Computed values

- tetragonal AlP (aluminium phosphide) (P4<sub>2</sub>/mnm, no. 136), uniaxially strained by -3% along [001]: r2SCAN cell volume per atom 21.2 Å³/atom